Simulation summary

Formula & Symmetry & Case & measured & Method & Remark & Result \\
\hline
cubic boron antimonide & - & - & - & GGA-PBEsol & - & volume 18 Å³ per atom \\
WMoC2 & Pmm2 & - & - & LAK & - & density of states within about 0.4 eV of the Fermi level 0.156 states/eV per atom \\
ordered Si₀.₅Ge₀.₅ & Pmc2₁, #26 & V_Si[0] center (next to 3 Ge and 1 Si), 24 atoms per supercell & - & GGA-PBE & - & mean outward shift of the defect site's first shell of neighbours -0.329 Å; largest shift of a host atom 0.462 Å \\
Re₃N & P6̄m2, #187 & (112̄0) surface, film thickness 4.2 Å & - & LDA & - & density of states within about 0.2 eV of the Fermi level 1.114 states/eV per atom \\
ordered GaSe₀.₅S₀.₅ & R3m, #160 & freestanding sheet, 2L & - & HSE06@PBE & - & computed band gap 2.5 eV \\
NiCuAg & Cmcm, #63 & - & - & MACE-MPA-0 (machine-learned potential) & - & bulk modulus 119 GPa \\
MnP-type palladium monogermanide & - & (010) surface, film thickness 7.1 Å & - & GGA-PBE & - & work function 4.5 eV \\
LaTiSi2 & Pmn21 & - & - & PET-MAD-S 1.6 (machine-learned potential) & - & shear modulus (Hill average) 58.91 GPa; Young's modulus (Hill average) 144.6 GPa \\
InS & C2/m & neutral In vacancy, under +1% of biaxial strain in the (001) plane, 36-atom cell, In-rich & - & PET-OMat-S (machine-learned potential) & doubtful: it includes the strain energy of another functional's geometry & formation energy 1.6 eV \\
CaSiGe & R3m, #160 & (112̄0) surface, film thickness 9.7 Å & - & GGA-PBEsol & - & surface energy 1.0 J/m² \\
Ga₃Al₄P₂As₅ & Cm, #8 & - & - & PET-MAD-S 1.6+D3(BJ) (machine-learned potential) & - & shear modulus (Hill average) 42.66 GPa; Young's modulus (Hill average) 107.0 GPa; Poisson's ratio (Hill average) 0.254; Vickers hardness (empirical estimate) 6.441 GPa \\
zircon lutetium vanadate & - & - & band gap = 3.8 eV (single crystal) & HSE & - & computed smallest direct gap 4.479 eV \\
FeNiSe₂ & P3̄m1, #164 & - & - & MACE-MPA-0 (machine-learned potential) & - & formation energy -0.2 eV per atom \\
ZrMoS₄ & Pmma, #51 & - & - & PBE+D3(BJ) & - & density of states within about 0.4 eV of the Fermi level 0.550 states/eV per atom \\
HfZrSe4 & - & sheet & - & HSE & - & computed band gap 1.2 eV \\
ordered PtS₀.₄Se₁.₆ & C2/m, #12 & freestanding sheet, layer number N = 1 & - & optB88-vdW & - & computed smallest direct gap 1.320 eV \\
ordered ZnSe₀.₅Te₀.₅ & P3m1, #156 & (112̄0) surface, film thickness 4.1 Å & - & GGA-PBEsol & - & ionization energy 5.8 eV \\
Mg2TiSn3O10 & Cm & - & - & LDA & - & mean distance from Ti to its 6 nearest neighbours 1.984 Å; mean distance from Sn to its 6 nearest neighbours 2.059 Å \\
CaCd₂As₂ & P3̄m1, #164 & - & - & r²SCAN & doubtful: it includes the strain energy of another functional's geometry & formation energy -0.7 eV per atom \\
As₄P₃Br₃ & Cm, #8 & freestanding sheet, layer number N = 1 & - & PBE+D3(BJ) & doubtful & electron affinity 4.5 eV \\
Zr₄WC₅ & R3̄m, #166 & Ti_Zr center (site 1 of 2), 1/16 substitution & - & PET-OMat-S (machine-learned potential) & - & substitution energy 0.3 eV \\
SnSiGe & Cm, #8 & - & - & r²SCAN & - & energy of mixing from SnSi2 and SnGe2 in the C2/m structure 7.952 meV/atom \\
epsilon-HfH2 & I4/mmm & neutral Hf interstitial, 24-atom cell & - & GGA-PBE & - & density of states within about 0.4 eV of the Fermi level 0.254 states/eV per atom \\
YInN₂ & P4/mmm, #123 & (110) surface, film thickness 9.5 Å & - & LDA & doubtful & density of states within about 0.2 eV of the Fermi level 0.058 states/eV per atom \\